Computed values

Formula & Space group & System & Functional & Remark & Result \\
\hline
wurtzite-type Al0.67Sc0.33N(0001) capacitor with Ti-terminated TiN(111) electrodes at zero bias & - & 8 cation planes thick, ordered alloy with zigzag chains of the rarer cation, rock-salt TiN strained to fit the film, abrupt single-domain model, with Hf in place of all the outermost cations at its top interface, polarized away from the top interface & r²SCAN+rVV10 & not checked against measurements; the electrode is strained by up to 5.6% & out-of-plane polarization in the film's middle as a share of the bulk's 106 % \\
amorphous InGaZnO_x (In/Ga/Zn molar ratio 3/2/1) & - & O atom (bonded to 1 In, 1 Ga and 1 Zn; 2.33 Å from the defect) at interstitial H (charge +1; as a hydroxyl; nearest metals Zn at 2.3 Å, In at 2.4 Å, In at 2.6 Å, In at 2.7 Å and In at 3.5 Å) & r²SCAN & not checked against measurements; a learned potential made the glass; without the cell's charged background, about 0.2 eV higher per unit of positive charge; with the core hole its sign may differ & initial-state O 1s binding-energy shift (relative to its element's mean in the defect-free film) 0.28 eV; initial-state O 1s binding-energy shift (relative to the same atom without the defect) 0.29 eV \\
ordered ZnSe0.25S0.75 & P-43m, No. 215 & La(Zn), ordered alloy, chemical potentials referenced to the elemental phases & HSE06 & a hybrid suits this metal reservoir poorly; not checked against measurements & formation energy with Fermi level in mid gap -1.48 eV; most stable charge with Fermi level in mid gap 1 e; formation energy with Fermi level at valence band top (charge +1) -2.99 eV \\
c-CH(CH3)CH2CH2CH2CH2/Ir(100) & - & - & rev-vdW-DF2 & this method missed its lab check on binding energies & harmonic free energy of adsorption at 10 Pa (200 °C) 0.35 eV; harmonic free energy of adsorption at 10 Pa (300 °C) 0.61 eV; harmonic free energy of adsorption at 10 Pa (400 °C) 0.86 eV \\
the reaction CH3CCH* → CH3CC* + H* on Al/Ru-terminated RuAl(110) & - & - & optB88-vdW//rev-vdW-DF2 & the same calculation in rev-vdW-DF2 missed its lab check & activation barrier from the adsorbed reactant 1.10 eV; energy of the transition state relative to the gas-phase reactant -1.81 eV \\
W_Rh at the Σ3 (111)[1-10] STGB in CsCl-type RhAl & - & areal solute density 1/0.61 nm⁻² & RPBE & not checked against measurements; the fracture surfaces are metastable & Rice-Wang change in the work of separation per solute atom (negative if embrittling) (solute left where the cleavage finds it) 1.18 eV \\
trinickel silicide & Pm-3m, No. 221 & interstitial lithium diffusion & r²SCAN & not checked against measurements & migration barrier (within the (001) plane) 0.31 eV; migration barrier (in all three dimensions) 0.59 eV; solution energy at the highest saddle (against bulk Li) 4.02 eV \\
Si-doped AlP (F-43m, 7.6×10²⁰ cm⁻³, 3.12% of Al sites substituted) & - & periodically repeated neutral dopants, lattice constants fixed at the undoped r2SCAN values, no SOC & r²SCAN & the same calculation in HSE06 missed its lab check & optical effective mass (undoped host with as many electrons in rigid bands) 0.422 m_e; unscreened plasma energy (undoped host with as many electrons in rigid bands) 1.58 eV \\
aqueous Ge(SiH3)(OH)2-SiH3 + OH⁻ reaction (Ge–Si cleavage, SiGe cluster model) & - & 1 M etchant, no further explicit water, associative path & PBE0-D3(BJ)/SMD//B3LYP-D4 & this method missed its lab check; with so few waters the barrier may be far off; ωB97M-V's barriers for Ge and SiGe are far above those from measured etch rates & Gibbs energy barrier at 25 °C (largest rise from the reactants or any minimum reached first) 53.5 kJ/mol; log10 of the Eyring rate per bond in s⁻¹ (25 °C, 1 mol/L of etchant) 3.4 \\
cubic diamond (carbon) & - & C(i), spin-polarized, total moment 1 μB at charge state -1 and 0 μB at charge state -2, not the lowest-energy structure but a metastable one at charge state -1 & DD-r²SCAN & such barriers missed their lab check, and real ones can be far lower & classical capture barrier from the configuration-coordinate curves (electron capture at charge -1) 0.39 eV; Marcus capture barrier (electron capture at charge -1) 0.36 eV \\
perovskite SrTiO3 with 2 Bi for Sr and 2 Sc for Ti in 8 formula units & - & one quasi-random cell, stress-free, space group Cc & r²SCAN+rVV10 & not checked against measurements & mean bond length of Bi 2.305 Å; shortest bond of Bi 2.222 Å; effective coordination number of Bi 4.2; largest displacement of Bi from its ideal site 0.44 Å; mean bond length of Sr 2.683 Å; shortest bond of Sr 2.486 Å \\
H2O adsorbed on Si-terminated tetragonal WSi2(112) precovered with 14.5 O per nm² & - & 1.24 nm² cell & rev-vdW-DF2 & the surface itself rearranges; the layer rearranges into a higher form than its reference, and a lower one may exist; the layer has a lower arrangement that the search missed; may include a further rebuilding of the surface & net Bader charge on the adsorbate -0.03 e; work function change on adsorption -0.10 eV; highest harmonic wavenumber of the adsorbate 3318 cm-1 \\
slab model of the orthorhombic Pca21 Hf0.5Zr0.5O2 (011) surface (free-standing, 8 cation layers) & - & polar axis c, Hf and Zr in alternate planes, with 1 × (O added as a peroxide) on each face per 37 Å² cell, faces named by its polarization as cut & one-shot HSE06 on r²SCAN+rVV10 orbitals and geometries & not checked against measurements & energy of the crystal that it was cut from relative to the bulk monoclinic (P21/c) phase 66.1 meV per cation \\
wurtzite AlN & P63mc & vacancy of Al next to a vacancy of N, net spin 1 μB at charge +1 and 0 μB at charge 0, in a metastable form at charge 0 & DD-r²SCAN & from an extrapolated curve; such barriers missed their lab check, and real ones can be far lower & classical capture barrier from the configuration-coordinate curves (hole capture at charge 0) 0.84 eV \\
amorphous InGaZnO_x (In/Ga/Zn molar ratio 2/3/1) & - & Ga atom (neighbours O at 1.90, 1.91, 1.92, 1.98, 2.18 and 2.28 Å; nearest metal In at 2.93 Å; 2.86 Å from the defect) at interstitial H (charge +1; as a hydroxyl; nearest metals Ga at 2.4 Å, Ga at 2.5 Å, In at 2.7 Å, Ga at 2.9 Å and Ga at 3.0 Å) & r²SCAN & not checked against measurements; a learned potential made the glass; without the cell's charged background, about 0.2 eV higher per unit of positive charge; with the core hole its sign may differ & initial-state Ga 1s binding-energy shift (relative to its element's mean in the defect-free film) 0.29 eV; initial-state Ga 1s binding-energy shift (relative to the same atom without the defect) 0.44 eV \\
bare cubic TaN(100), distorted & - & surface Ta atom (bonded to 5 N, and to Cl of the adsorbate; 0.7 Å below the adsorbate-free surface's top heavy atom; one of 2 alike) beside intact adsorbed WCl5, coverage 0.65 per nm² & PBEsol ΔSCF on r²SCAN+rVV10 geometries & its lab check passed, but had no case like this; the thin slab distorts; the surface is metastable, as it has a lower form; the slab is probably too thin, so it may be 0.4 eV off & core-level Ta 4f7/2 binding-energy shift (relative to the substrate's own line) -0.04 eV \\
Si(100)-2×1 with the dangling bond of every dimer atom saturated by one H & - & etch step (*Si)2(*SiH)CF + HF(g) → (*Si)2CHF + *SiHF (HF breaking the C-Si dimer bond; C in place of the reacting Si atom), in-plane cell area of 1.18 nm² & transition-state theory on HSE06-D3(BJ)//r²SCAN+rVV10 with a ωB97M-V cluster correction & r2SCAN+rVV10 missed its lab check on barriers & log10 of the rate constant of crossing the barrier in s⁻¹ (from the adsorbed state, 25 °C) -19.5; log10 of the rate constant of crossing the barrier in s⁻¹ (from the adsorbed state, 250 °C) -5.6; log10 of the rate constant of crossing the barrier in s⁻¹ (from the adsorbed state, 600 °C) 1.8 \\
α-aluminum(III) oxide & - & Hf(Al)–V(O) pair, charge 0, spin 1/2, about C1 symmetry, nucleus: O with 4 Al at 1.85 to 2.02 Å, 3.27 Å from the atom with the most spin & r²SCAN on HSE06 geometries & in a test radical the isotropic part was over 25% off the all-electron value & isotropic ¹⁷O hyperfine coupling a -32.8 MHz; axial ¹⁷O hyperfine coupling b (A∥ = a + 2b) -5.30 MHz \\
nitrogen on the oxygen site near the interface of a-HfO2 on a-In3GaZn2O8 & - & 0.5 Å into the amorphous HfO2 from interface 1, at a site bonded to 2 Hf + 1 In + 1 Zn, Fermi level at the VBM of amorphous In3GaZn2O8, against N2 molecules and O2 molecules & HISS & one site in one model; includes a wider rearrangement of the stack; not converged with the cell's size; not checked against measurements & formation energy (charge +5) -4.34 eV; formation energy (charge +4) -2.91 eV; formation energy (charge +3) 0.07 eV \\
one He atom on free-standing monolayer 1H-MoTe2 with one Te vacancy in the upper face & - & at the transition state for passing through & rev-vdW-DF2 on r²SCAN+rVV10 geometries & - & net spin moment 0.00 μB; size of the largest atomic moment that opposes the main one (in its PAW sphere) 0.53 μB; size of the largest atomic moment (in its PAW sphere) 0.54 μB \\
amorphous NbN with one added V atom & - & initially placed in the largest voids and relaxed, averaged over sites & r²SCAN & not checked against measurements; a learned potential made the glass; the glass settled further at some sites & solution energy (against bulk V) -0.54 eV \\
α-cristobalite SiO2(101) with a single-silanol surface concentration of 4.9 × 10¹⁴ cm⁻² & - & reaction O-GaMe2* + glycol → O-GaMe(OCH2CH2OH)* + CH4 (co-reactant's ligand exchange; following O-H* + GaMe3 → O-GaMe2* + CH4; the grafted Ga is bonded to one O and one OH of the surface), simulation cell of area 1.63 nm² & RPBE//r²SCAN+rVV10 & not checked against measurements; includes a rearrangement of the surface & adsorption energy before reaction (negative if bound) -0.59 eV \\
InN(0001) with H background coverage around the reaction site & - & reaction CH3* + H* → CH4(g) (recombinative desorption) at two neighbouring top atoms (In-CH3 and In-H), H adatoms at 0.75 per surface atom, 1.30 nm² cell & rev-vdW-DF2//r²SCAN+rVV10 & not checked against measurements & reaction energy (to the separated products) 0.15 eV \\
gas-phase ligand exchange MoOCl3 + (CH3)2NNH2 → MoO(CH3N(CH3)NH)Cl2 + HCl & - & - & transition-state theory with Eckart tunneling on PW6B95-D3(BJ)//ωB97X-D3(BJ) & the same calculation in ωB97M-V missed its lab check on rates; overstated, as the saddle lies below the reactants & log10 of the rate constant in cm³ molecule⁻¹ s⁻¹ (100 °C, high-pressure limit) -13.8; log10 of the rate constant in cm³ molecule⁻¹ s⁻¹ (200 °C, high-pressure limit) -14.3; log10 of the rate constant in cm³ molecule⁻¹ s⁻¹ (300 °C, high-pressure limit) -14.5; log10 of the rate constant in cm³ molecule⁻¹ s⁻¹ (400 °C, high-pressure limit) -14.7 \\